With DFT (r2SCAN), we obtain for Sc12Co5Sb (Immm) a net magnetic moment of 0.01 μB per atom.
Calculations on Ba2PaNpO6 (Fm-3m) with DFT (r2SCAN) yield a net magnetic moment of 0.40 μB per atom.
Calculations on VClF (C2/m) with r2SCAN+U+rVV10 yield a net magnetic moment of 0.00 μB per atom.
Calculations on MnH2Cl4 (C2/m) with r2SCAN+U+rVV10 yield a net magnetic moment of 0.00 μB per atom.
Calculations on SrCuNpSe4 (P21/m) with DFT (r2SCAN) yield a net magnetic moment of 0.49 μB per atom.
With DFT (r2SCAN), we obtain for Ti4Pt5Zn (P4/mmm) a net magnetic moment of 0.00 μB per atom.
Calculations on V3O2F6 (P-1) with r2SCAN+U yield a net magnetic moment of 0.00 μB per atom.
Calculations on K3Rh3NpS8 (R-3m) with DFT (r2SCAN) yield a net magnetic moment of 0.00 μB per atom.